Formula, Symmetry, Method, Result
Na6O(SO4)2, No. 225, r²SCAN, Bader partial charge averaged over Na sites 0.88 e; Bader partial charge averaged over S sites 4.07 e; Bader partial charge averaged over O sites -1.49 e
LaPtInGa2, No. 129, r²SCAN, Bader partial charge averaged over La sites 1.59 e; Bader partial charge averaged over Pt sites -1.53 e; Bader partial charge averaged over In sites -0.18 e; Bader partial charge averaged over Ga sites 0.06 e
Rb2HfBr5F, No. 107, r2SCAN+rVV10, Bader partial charge averaged over Rb sites 0.88 e; Bader partial charge averaged over Hf sites 2.44 e; Bader partial charge averaged over Br sites -0.69 e; Bader partial charge averaged over F sites -0.74 e
Sr2FeAlO6, P4/mmm, r2SCAN+U, Bader partial charge averaged over Sr sites 1.62 e; Bader partial charge averaged over Fe sites 1.98 e; Bader partial charge averaged over Al sites 2.59 e; Bader partial charge averaged over O sites -1.30 e
NbRuCuSn, No. 216, r²SCAN, Bader partial charge averaged over Nb sites 1.11 e; Bader partial charge averaged over Ru sites -1.11 e; Bader partial charge averaged over Cu sites -0.15 e; Bader partial charge averaged over Sn sites 0.15 e
K2S3, No. 36, r2SCAN+rVV10, Bader partial charge averaged over K sites 0.81 e; Bader partial charge averaged over S sites -0.54 e
Mo3Se2S4, No. 187, r2SCAN+rVV10, Bader partial charge averaged over Mo sites 1.23 e; Bader partial charge averaged over Se sites -0.50 e; Bader partial charge averaged over S sites -0.67 e
Li3CrCl6, No. 148, r2SCAN+U, Bader partial charge averaged over Li sites 0.92 e; Bader partial charge averaged over Cr sites 1.68 e; Bader partial charge averaged over Cl sites -0.74 e
TlLaTeS, R-3m, r2SCAN+rVV10, Bader partial charge averaged over Tl sites 0.39 e; Bader partial charge averaged over La sites 1.87 e; Bader partial charge averaged over Te sites -1.00 e; Bader partial charge averaged over S sites -1.26 e
GdIrSi, Pnma, r²SCAN, Bader partial charge averaged over Gd sites 1.52 e; Bader partial charge averaged over Ir sites -1.67 e; Bader partial charge averaged over Si sites 0.15 e
Zr3TaSi2, No. 42, r²SCAN, Bader partial charge averaged over Zr sites 1.09 e; Bader partial charge averaged over Ta sites -0.16 e; Bader partial charge averaged over Si sites -1.55 e
Ca2PdZn4Ge3, No. 115, r²SCAN, Bader partial charge averaged over Ca sites 1.41 e; Bader partial charge averaged over Pd sites -0.72 e; Bader partial charge averaged over Zn sites 0.08 e; Bader partial charge averaged over Ge sites -0.81 e
CoRhPt2, No. 65, r²SCAN, Bader partial charge averaged over Co sites 0.65 e; Bader partial charge averaged over Rh sites 0.11 e; Bader partial charge averaged over Pt sites -0.38 e
ScMgTi2N, No. 123, r²SCAN, Bader partial charge averaged over Sc sites 1.24 e; Bader partial charge averaged over Mg sites 1.36 e; Bader partial charge averaged over Ti sites -0.20 e; Bader partial charge averaged over N sites -2.20 e
Mg2Ru2SnGe, P4mm, r²SCAN, Bader partial charge averaged over Mg sites 1.58 e; Bader partial charge averaged over Ru sites -1.00 e; Bader partial charge averaged over Sn sites -0.58 e; Bader partial charge averaged over Ge sites -0.57 e
CaLa2Sn2, No. 127, r²SCAN, Bader partial charge averaged over Ca sites 1.26 e; Bader partial charge averaged over La sites 1.19 e; Bader partial charge averaged over Sn sites -1.68 e
SrMg2Pd2, I4/mmm, r²SCAN, Bader partial charge averaged over Sr sites 1.36 e; Bader partial charge averaged over Mg sites 1.36 e; Bader partial charge averaged over Pd sites -2.04 e
ScPdGa, No. 62, r²SCAN, Bader partial charge averaged over Sc sites 1.60 e; Bader partial charge averaged over Pd sites -1.38 e; Bader partial charge averaged over Ga sites -0.22 e
LaPd6Ge4, P-6m2, r²SCAN, Bader partial charge averaged over La sites 1.58 e; Bader partial charge averaged over Pd sites -0.38 e; Bader partial charge averaged over Ge sites 0.18 e
Sr6RhPt2, P-31m, r²SCAN, Bader partial charge averaged over Sr sites 1.15 e; Bader partial charge averaged over Rh sites -2.87 e; Bader partial charge averaged over Pt sites -2.02 e
Mn2PdAu, Pmmm, r²SCAN, Bader partial charge averaged over Mn sites 0.89 e; Bader partial charge averaged over Pd sites -0.86 e; Bader partial charge averaged over Au sites -0.91 e
Ba6O5F, No. 12, r²SCAN, Bader partial charge averaged over Ba sites 1.39 e; Bader partial charge averaged over O sites -1.49 e; Bader partial charge averaged over F sites -0.89 e
GaRhF6, No. 12, r2SCAN+rVV10, Bader partial charge averaged over Ga sites 2.21 e; Bader partial charge averaged over Rh sites 1.72 e; Bader partial charge averaged over F sites -0.66 e
Sr2InAlTe5, Cmc21, r2SCAN+rVV10, Bader partial charge averaged over Sr sites 1.49 e; Bader partial charge averaged over In sites 0.91 e; Bader partial charge averaged over Al sites 1.99 e; Bader partial charge averaged over Te sites -1.18 e
Tl8Po3, No. 12, r2SCAN+rVV10, Bader partial charge averaged over Tl sites 0.21 e; Bader partial charge averaged over Po sites -0.57 e
BiCr(PO4)2, No. 164, r2SCAN+U, Bader partial charge averaged over Bi sites 2.15 e; Bader partial charge averaged over Cr sites 2.03 e; Bader partial charge averaged over P sites 3.90 e; Bader partial charge averaged over O sites -1.50 e
LaAgAsO, No. 129, r²SCAN, Bader partial charge averaged over La sites 2.01 e; Bader partial charge averaged over Ag sites 0.06 e; Bader partial charge averaged over As sites -0.72 e; Bader partial charge averaged over O sites -1.35 e
Y3PdCu2, Cmmm, r²SCAN, Bader partial charge averaged over Y sites 1.56 e; Bader partial charge averaged over Pd sites -1.79 e; Bader partial charge averaged over Cu sites -1.44 e
Sr5Pd2Bi5, No. 12, r2SCAN+rVV10, Bader partial charge averaged over Sr sites 1.38 e; Bader partial charge averaged over Pd sites -0.83 e; Bader partial charge averaged over Bi sites -1.05 e
Sc3I7Br, No. 156, r2SCAN+rVV10, Bader partial charge averaged over Sc sites 1.73 e; Bader partial charge averaged over I sites -0.64 e; Bader partial charge averaged over Br sites -0.74 e
Zr9Al4O3, P63/mmc, r²SCAN, Bader partial charge averaged over Zr sites 0.83 e; Bader partial charge averaged over Al sites -0.76 e; Bader partial charge averaged over O sites -1.48 e
TiPdIn2, No. 63, r²SCAN, Bader partial charge averaged over Ti sites 1.23 e; Bader partial charge averaged over Pd sites -1.16 e; Bader partial charge averaged over In sites -0.03 e